Calculated properties

compound; system; method; remark; result
cyclo[CH(SiH2)CHCHCHCH] on Ru/Si-terminated RuSi(110) in the CsCl structure type; -; r2SCAN+rVV10//rev-vdW-DF2; the same calculation in rev-vdW-DF2 missed its lab check; formation energy relative to SiH4(g), CH4(g) and H2(g) 4.31 eV
CCC* on Si-terminated TaSi2(10-12); -; rev-vdW-DF2; "this method missed its lab check; the surface itself rearranges"; formation energy referenced to gas-phase CH4 and H2 4.28 eV
Si atom adsorbed on the Al/Ir-terminated (110) surface of IrAl; -; rev-vdW-DF2; this method missed its lab check; formation energy referenced to gas-phase SiH4 and H2 -0.89 eV
CCO adsorbed on Rh(211) already carrying 16.9 O adatoms per square nanometre; surface cell area 1.07 nm²; rev-vdW-DF2; "this method missed its lab check on clean surfaces; the surface itself rearranges; the layer rearranges into a lower form than its reference; may include a further rebuilding of the surface; the layer is metastable"; "formation energy relative to CH4(g), H2O(g) and H2(g) 3.49 eV; adsorption energy difference from the bare surface (positive if weaker) 1.02 eV"